First-principles data

1. FeB-type SiTi, element: Si, temperature: 1400, vacancies: 2: PET-MAD, by classical dynamics (remark: an upper limit) log10 of Si's tracer diffusion coefficient (or its upper limit) at 1400 K with 2% of its sites empty, in dynamics under a universal potential -8.34 cm²/s